We ran G0W0 from r²SCAN on Ga2GeSe (space group Pna2_1, orthorhombic) (start: r²SCAN, carriers: electrons) and found that its G0W0 electron effective mass along the lightest direction is 0.06 m0, its electron effective mass m* from one-shot GW along the axis of largest mass is 0.08 m0, its assured G0W0 electron DOS effective mass is 0.07 m0, its G₀W₀ conduction-band complexity factor is 0.9 and its assured electron complexity factor (G0W0) is 0.9.
When cinnabar HgTe (space group P3121) (start: r²SCAN, carriers: electrons) is calculated with G0W0 from r²SCAN, the G0W0 electron effective mass along the lightest direction is 0.19 m0, the electron effective mass m* from one-shot GW along the axis of largest mass is 0.35 m0, the assured G0W0 electron DOS effective mass is 0.30 m0, the G₀W₀ conduction-band complexity factor is 1.1 and the assured electron complexity factor (G0W0) is 1.1.
We ran G0W0 from HSE06 on Ba2BiAlO6 (space group Fm-3m, cubic) (start: HSE06, carriers: electrons) and found that its G0W0 electron effective mass along the lightest direction is 0.21 m0, its electron effective mass m* from one-shot GW along the axis of largest mass is 0.21 m0, its assured G0W0 electron DOS effective mass is 0.20 m0, its G₀W₀ conduction-band complexity factor is 1 and its assured electron complexity factor (G0W0) is 1.
When Ag2Hg5GeS8 (space group I-4m2, tetragonal) (start: r²SCAN, carriers: electrons) is calculated with G0W0 from r²SCAN, the G0W0 electron effective mass along the lightest direction is 0.14 m0, the electron effective mass m* from one-shot GW along the axis of largest mass is 0.15 m0, the assured G0W0 electron DOS effective mass is 0.13 m0, the G₀W₀ conduction-band complexity factor is 0.9 and the assured electron complexity factor (G0W0) is 0.9.
We ran G0W0 from r²SCAN on HgZnTe2 (space group I-42d) (start: r²SCAN, carriers: electrons) and found that its G0W0 electron effective mass along the lightest direction is 0.07 m0, its electron effective mass m* from one-shot GW along the axis of largest mass is 0.07 m0, its assured G0W0 electron DOS effective mass is 0.06 m0, its G₀W₀ conduction-band complexity factor is 0.9 and its assured electron complexity factor (G0W0) is 0.9.